DFT results

Crystal  Space group  Functional  Computed band gap [eV]
PbSnI4  C2/m  HSE06  2.53